DFT results

ScAu2Zn intermetallic [No. 225], (110) surface, 4.6 Å film by HSE06 (remark: doubtful) -> work function φ 4.09 eV
Sc2GaSn3 intermetallic, thin film exposing the (001) face, about 8 Å thick (on the ordered crystal's own axes) by r²SCAN -> work function φ 4.36 eV
Sn3HgSbAs [No. 11], (100) surface, 8.7 Å film by r²SCAN -> work function φ 4.19 eV
BaIrPtGa2 intermetallic [No. 129], (100) surface, 8.7 Å film by r²SCAN -> work function φ 3.43 eV
Fe6PtPdNi2 intermetallic [No. 99], (110) surface, 7.5 Å film by HSE06 -> work function φ 4.42 eV
V2FeNiSn2 intermetallic [No. 122], (110) surface, 4.1 Å film by GGA-PBEsol -> work function φ 4.46 eV
CoAg intermetallic [No. 156], (11-20) surface, 4.0 Å film by HSE12 (remark: doubtful: the cells may be in different spin or electronic states, so their differences needn't come from the stated change) -> work function φ 3.98 eV
manganese zinc carbide (Mn2ZnC), thin film exposing the (11-20) face, about 8 Å thick (on the ordered crystal's own axes), with Cr for the outermost Mn by HSE06 (remark: doubtful) -> work function φ 4.34 eV
Zr2TaSe6, sheet by mTASK -> work function φ 4.72 eV
scandium aluminum silicide (ScAl2Si2) [No. 164], (10-11) surface, 9.3 Å film by GGA-PBEsol -> work function φ 3.76 eV
Y4SeS2 [R-3m], (11-20) surface, 9.6 Å film by GGA-PBEsol -> work function φ 2.88 eV
Y2PdGe [P21/m], (010) surface, 12.8 Å film by GGA-PBEsol -> work function φ 3.43 eV
strontium magnesium zinc germanide (SrMgZnGe2) [No. 119], (100) surface, 6.6 Å film by r2SCAN+SOC -> work function φ 3.84 eV
Co2Pt2NiAl [C2/m], (010) surface, 5.5 Å film by r²SCAN -> work function φ 4.83 eV
Au2Cu3 intermetallic [No. 166], (0001) surface, 7.1 Å film by HSE12 (remark: doubtful) -> work function φ 4.56 eV
Y6SbTe3S2 [No. 12], (010) surface, 12.3 Å film by r²SCAN -> work function φ 2.79 eV